Zr$_{3}$HgO [Pm$\bar{3}$m, #221] by DFT (PBEsol) → ħω_p (minimum over directions) 3.61 eV, free-carrier plasma frequency along the direction where it is highest 3.61 eV, Drude plasma frequency for E ∥ a 3.61 eV, plasma frequency along the b axis 3.61 eV, c-axis plasma frequency 3.61 eV, RMS Fermi velocity v$_{F}$,rms 2.78 10⁵ m/s
Al2Te2Se [Cc] by r2SCAN+rVV10 → bulk modulus 30 GPa
HgZn$_{3}$Te$_{4}$ [Pmn2$_{1}$, #31] by Boltzmann equation in r2SCAN → fraction of the phonon thermal conductivity carried by interband tunneling at room temperature (r2SCAN BTE) 4.00 %, r2SCAN anisotropy ratio (max/min) of the lattice thermal conductivity κ$_{L}$ at room temperature 1.39, lattice thermal conductivity along the least conductive direction at room temperature (r2SCAN) 2.13 W/mK, mean phonon Γ/ω (r2SCAN, 300 K) 1.6 %, Tr(κ$_{L}$)/3 at room temperature from DFT (r2SCAN) and the Boltzmann transport equation 2.54 W/mK
Ag2GeTeO6 [R3] by DFT (r2SCAN) → volume per atom 13 Å³ per atom
huntite-type lanthanum iron borate by r2SCAN+U → r2SCAN+U BTE phonon MFP at 50% thermal conductivity accumulation at room temperature 10.9 nm, r2SCAN+U BTE 4ph share of heat-carrying phonon scattering at room temperature 17.6 %
TiSnO$_{4}$ [Cmm2, #35] by G0W0 with spin-orbit coupling → calculated E$_{g}$ 3.9 eV
AgPN2 [I-42d] by G₀W₀@r2SCAN (with r2SCAN's spin-orbit coupling added) → smallest direct bandgap in single-shot GW (G₀W₀) with spin–orbit effects 4.15 eV, calculated G₀W₀+SOC gap difference E$_{g}$(direct) − E$_{g}$(fundamental) 0.74 eV
Sc2SbO [Pmmn] by DFT (r2SCAN) → volume per atom 18 Å³ per atom